Mn5Sn3Zr2 (P4/nmm)
functional: r²SCAN
remark: the magnetic order is undecided
magnetic moment: 0.69 μB per atom